Computed values

Task: estimate the RPBE result for an ordered alloy formed by replacing 1 out of every 16 Ru atoms with Sb in Ru (P63/mmc) (neutral Ru15Sb supercell, space group P-6m2, uniaxial tension along [0001], all other stress components relaxed) (remark: not checked against measurements; earlier instabilities weren't tested; the pure host has one before its peak).
Answer: ideal tensile strength σ_ideal at the first Cauchy stress maximum 29.6 GPa, engineering strain corresponding to the ideal tensile strength 11.1 % and relative change in ideal tensile strength (ITS) compared with the undoped material -25.6 %